Q: What does PBEsol give for SrNiGaGe2 (I4mm) (on the lattice of SrNiSnGe2)?
A: The room-temperature resistivity is 23.1 μΩ·cm.